{"compound": "NaNiIO6", "space_group": "P312", "system": "(2-1-12) surface, no spin", "method": "r2SCAN+U", "surface energy σ [J m-2]": 0.74}
{"compound": "CsLiTe3Y (001)", "space_group": "Cmcm", "method": "r2SCAN+rVV10", "surface energy σ [J m-2]": 0.28}
{"compound": "PtS2 (0001)", "space_group": "P-3m1", "method": "r2SCAN+rVV10", "surface energy σ [J m-2]": 0.20}
{"compound": "MgRu12Sc8Sn3 (100)", "space_group": "I4/mmm", "method": "r2SCAN", "surface energy σ [J m-2]": 2.12}
{"compound": "O6Pt2Ti (110)", "space_group": "P4_2/mnm", "method": "r2SCAN", "surface energy σ [J m-2]": 1.43}
{"compound": "Ag3Ge2P6Si3 (321)", "space_group": "I-43m", "method": "r2SCAN+rVV10", "remark": "may be polar", "surface energy σ [J m-2]": 1.26}
{"compound": "B2Ir3La (10-11)", "space_group": "P6/mmm", "method": "r2SCAN", "surface energy σ [J m-2]": 1.50}
{"compound": "HfGeBr4Cl2", "space_group": "P1", "system": "(-211) surface", "method": "r2SCAN", "surface energy σ [J m-2]": 0.10}
{"compound": "O7Sc2Si2 (011)", "space_group": "P2_1/c", "method": "r2SCAN+rVV10", "surface energy σ [J m-2]": 1.43}
{"compound": "MgAl2S4", "space_group": "I-4", "system": "(101) surface", "method": "r2SCAN", "remark": "may be polar", "surface energy σ [J m-2]": 0.69}
{"compound": "Cu11GeS15Zn3 (010)", "space_group": "Cm", "method": "r2SCAN", "surface energy σ [J m-2]": 0.52}
{"compound": "KPb4LaSe6", "space_group": "I41/amd", "system": "(101) surface", "method": "r2SCAN+rVV10", "surface energy σ [J m-2]": 0.36}
{"compound": "RuIr2ZnGa2Ge2", "space_group": "Pnn2", "system": "(013) surface", "method": "PBEsol", "remark": "may be polar", "surface energy σ [J m-2]": 1.69}
{"compound": "chalcopyrite BeP2Sn (001)", "method": "r2SCAN", "surface energy σ [J m-2]": 1.05}
{"compound": "RbBiSb", "space_group": "C2/m", "system": "(20-1) surface", "method": "r2SCAN", "surface energy σ [J m-2]": 0.22}
{"compound": "KTaSb2O6", "space_group": "Pc", "system": "(100) surface", "method": "r2SCAN", "remark": "may be polar", "surface energy σ [J m-2]": 0.36}